{"compound": "monoclinic ZrO₂(1̄11), hydroxylated (4.5 bridging OH per nm²)", "system": "tetrakis(dimethylamido)hafnium adsorbed on a full inhibitor layer of bis(dimethylamino)dimethylsilane (bound by SiMe2(NMe2)2 + H* → SiC4H12N* + C2H7N; 2.3 per nm²), less one molecule per cell,, 1.33 nm² surface unit cell, gas-phase pressure of 10 Pa", "method": "transition-state theory on ωB97M-V//r2SCAN+rVV10", "remark": "not checked against measurements; with estimated vibrations", "log10 of the equilibrium fractional coverage by the intact molecule at 250 °C, ignoring reactions": -0.2}
{"compound": "clean Cu(111) surface", "system": "(dimethylamino)dimethyl(octyl)silane adsorbed, 1.48 nm² surface unit cell, gas-phase pressure of 10 Pa", "method": "transition-state theory on rev-vdW-DF2//r2SCAN+rVV10", "remark": "this method missed its lab check on desorption; crowded by its periodic images", "log10 of the equilibrium fractional coverage by the intact molecule at 250 °C, ignoring reactions": -3.4}
{"compound": "a-Ta₂O₅ with a surface OH coverage of 4.7 per nm²", "system": "MoCl5 adsorbed on a full inhibitor layer of bis(dimethylamino)dimethylsilane (bound by SiMe2(NMe2)2 + H* → SiC4H12N* + C2H7N; 3.1 per nm²), less one molecule per cell,, 1.27 nm² surface unit cell, gas-phase pressure of 10 Pa", "method": "transition-state theory on optB88-vdW//r2SCAN+rVV10", "remark": "not checked against measurements; one patch of a glass that a learned potential made; the adsorbed precursor is ionized, so this holds only at about one per cell; the slab has a lower form; with estimated vibrations", "log10 of the equilibrium fractional coverage by the intact molecule at 400 °C, ignoring reactions": -5.4}
{"compound": "bare TiN(100)", "system": "dicarbonyl(methylcyclopentadienyl)(nitrosyl)molybdenum adsorbed on a full inhibitor layer of acetylacetone (enol) (bound by Hacac → C5H7O2* + ½ H2; 3.4 per nm²), 1.78 nm² cell, gas at 10 Pa", "method": "transition-state theory on r2SCAN+rVV10", "remark": "not checked against measurements; its electronic state is in doubt; with estimated vibrations", "log10 of the equilibrium fractional coverage by the intact molecule at 250 °C, ignoring reactions": -9.6}